| crystal | case | theory | remark | result |
|---|---|---|---|---|
| gaseous NiBr | name: nickel monobromide | PBE0-D3(BJ)//ωB97X-D3(BJ) | not checked against measurements; the double hybrid and the other functionals disagree; a ground state's spin is unsure | adiabatic electron affinity 1.44 eV |
| gaseous GaH3(PMe3) | name: trihydrido(trimethylphosphine)gallium | B2GP-PLYP-D3(BJ)//ωB97X-D3(BJ) | not checked against measurements; the ion is at best metastable; a dipole-bound anion wouldn't show in this basis | adiabatic electron affinity (the anion is in loosely held pieces) -0.57 eV |
| gaseous Zn(iPr)2 | name: diisopropylzinc | B2GP-PLYP-D3(BJ)//ωB97X-D3(BJ) | not checked against measurements; the ion is at best metastable | adiabatic electron affinity -0.39 eV; anion vertical detachment energy 0.26 eV |
| gaseous tBuI | name: tert-butyl iodide | ωB97M-V//ωB97X-D3(BJ) | not checked against measurements | adiabatic electron affinity (the anion is in loosely held pieces) 0.92 eV |
| gaseous MgH2 | name: magnesium dihydride | CCSD(T)//ωB97X-D3(BJ) | not checked against measurements; the ion is at best metastable | adiabatic electron affinity 0.09 eV; anion vertical detachment energy 0.58 eV |
| gaseous HfCp(NMe2)2 | name: (cyclopentadienyl)bis(dimethylamido)hafnium | PBE0-D3(BJ)//ωB97X-D3(BJ) | not checked against measurements; more diffuse functions might bind the anion more; the ion is at best metastable | adiabatic electron affinity 0.01 eV; anion vertical detachment energy 0.04 eV |
| gaseous Zn(dmp) | name: (3-dimethylaminopropyl)zinc | ωB97M-V//ωB97X-D3(BJ) | not checked against measurements | adiabatic electron affinity (the anion is rearranged) 0.54 eV |
| gaseous SbH(NEtMe) | name: (ethylmethylamido)hydridoantimony | ωB97M-V//ωB97X-D3(BJ) | not checked against measurements | adiabatic electron affinity 1.16 eV |
| gaseous CH3CH2S | - | ωB97M-V//ωB97X-D3(BJ) | not checked against measurements | adiabatic electron affinity 1.88 eV |
| gaseous CHF2Br | name: bromodifluoromethane | PBE0-D3(BJ)//ωB97X-D3(BJ) | not checked against measurements | adiabatic electron affinity (the anion is in loosely held pieces) 0.87 eV |
| gaseous AuO | name: gold monoxide | ωB97M-V//ωB97X-D3(BJ) | not checked against measurements; unsure, as CCSD(T) disagrees; may be wrong, to judge by measurements | adiabatic electron affinity 2.07 eV |
| gaseous CH3CICH3 | - | ωB97M-V//ωB97X-D3(BJ) | not checked against measurements | adiabatic electron affinity 0.87 eV |